Computed values

- Au1 O2 Y1 (space group R-3m, no. 166), neutral missing gold atom (v_Au), 28-atom cell, from the pure elements: PBEsol formation energy 1.25 eV